DFT results

ordered Ge0.875Si0.125 in P3m1, #156, substitutional Al on the Si site (Al(Si)), 1 out of 4; PET-OMAD-S (machine-learned potential); substitutional energy: 0.15 eV
SnGe2Te3 in Cm, #8, substitutional Bi on the Sn site (Bi(Sn)), 1 out of 4; GGA-PBE; substitutional energy: 0.74 eV
ordered Zr0.5Ti0.5N in R-3m, #166, substitutional Pb on the Ti site (Pb(Ti)), 1 out of 7; GGA-PBEsol; substitutional energy: 7.98 eV
PbHfO3 in Pbam, In substituting for Pb (4-fold site), 1 in 8; SevenNet-l3i5 (machine-learned potential); substitutional energy: 0.69 eV
GST124 in R-3m, #166, substitutional Cd on the Sb site (Cd(Sb)), 1 out of 8; GGA-PBEsol; substitutional energy: -0.26 eV
GaAl2Sb2As in Cm, #8, substitutional Ge on the Al site (Ge(Al)), 1 out of 10; r2SCAN meta-GGA (remark: doubtful); substitutional energy: 1.42 eV
CrFeO3 in R-3, #148, substitutional Ni on the Fe site (Ni(Fe)), 1 out of 8; GGA-PBE; substitutional energy: 0.92 eV
ZB indium(III) arsenide, substitutional Ga on the In site (Ga(In)), 1 out of 16; DFT-LDA (remark: doubtful); substitutional energy: -0.14 eV
hafnium ditelluride in P-3m1, #164, substitutional Cl on the Te site (Cl(Te)), 1 out of 18; PBE+D3(BJ); substitutional energy: -1.00 eV
G-phase Ti6Ni16Ge7, substitutional Mo on the Ti site (Mo(Ti)), 1 out of 6; PET-OMat-S (machine-learned potential); substitutional energy: 1.52 eV
Pb2Bi2Te5 in P-3m1, #164, substitutional Al on the Pb site (Al(Pb)), 1 out of 8; GGA-PBE (remark: doubtful: it includes the strain energy of another functional's geometry); substitutional energy: 0.31 eV
magnesium silicon nitride in R-3m, #166, substitutional Zn on the Mg site (Zn(Mg)), 1 out of 7; SevenNet-l3i5 (machine-learned potential); substitutional energy: 2.15 eV
ordered Mg0.5Zn0.5Cl2 in P-4m2, #115, substitutional Al on the Mg site (Al(Mg)), 1 out of 4; SevenNet-0+D3(BJ) (machine-learned potential); substitutional energy: 0.68 eV
ordered LiBr0.5Cl0.5 in Imma, #74, substitutional S on the Br site (S(Br)) (site 1 of 2), 1 out of 8; WC (remark: doubtful: it includes the strain energy of another functional's geometry); substitutional energy: 2.77 eV
InGaSSe in R3m, #160, substitutional Pb on the In site (Pb(In)), 1 out of 7; PBE+D3(BJ); substitutional energy: 1.38 eV
CuAl7 in C2/m, Si substituting for Al (site 1 of 4), 1 in 21; PBE+D3 (remark: doubtful: it includes the strain energy of another functional's geometry); substitutional energy: 0.23 eV